Calculated properties

Sn at the Σ5 (001) twist grain boundary in fcc Ir, substituting for Ir, 1.35 solute atoms per nm² by r2SCAN => shortest Sn-Ir distance 2.80 Å, Bader charge of the Sn solute 1.11 e, expansion normal to the boundary, relative to the clean one 0.05 Å